Calculated properties

crystal; symmetry; system; functional; result
ScTiCu4In2; P4/mmm; -; OFR2; density of states within about 0.2 eV of the Fermi level 0.308 states/eV per atom
monoclinic magnesium metastannate (MgSnO3); P2_1/m, no. 11; +1.5% biaxial strain in the (001) plane; r²SCAN+D3(BJ); calculated smallest direct gap 2.352 eV